DFT results

Q: What does PBE give for V(S)⁰ (site 4 of 4) in monoclinic CrKP₂S₇ (space group C2, #5) (33-atom cell)?
A: The total magnetization of the cell is 9 μ_B and the highest spin moment of any atom is 2.626 μ_B.

Q: What does LDA give for Hᵢ⁰ in monoclinic Cs₂MnTe₂ (space group C2/c, #15) (30-atom cell)?
A: The total magnetization of the cell is 1 μ_B and the highest spin moment of any atom is 4.543 μ_B.

Task: estimate the r2SCAN+rVV10 result for Hfᵢ⁰ in orthorhombic ordered Hf₀.₅Ti₀.₅O₂ (space group Pmc2₁, #26) (24-atom cell).
Answer: total magnetization of the cell 0.000 μ_B and highest spin moment of any atom 0.393 μ_B

Task: estimate the rev-vdW-DF2 result for Brᵢ⁰ in rhombohedral chromium tribromide (CrBr₃) (space group R3̄, #148) (32-atom cell).
Answer: total magnetization of the cell 23 μ_B and highest spin moment of any atom 2.903 μ_B